DFT results

Ti3CrCuTe8 (titanium chromium copper telluride) (R3m); AM05 (remark: doubtful: it includes the strain energy of another functional's geometry); ΔH_mix relative to Ti4CuTe8 (F-43m) and Cr4CuTe8 (F-43m) -0.251 meV per atom